First-principles data

SevenNet-0 (machine-learned potential) predicts that hexagonal YNbInC (space group P63mc) (remark: without LO-TO splitting) has a highest optical phonon frequency at Γ of 454 cm^-1.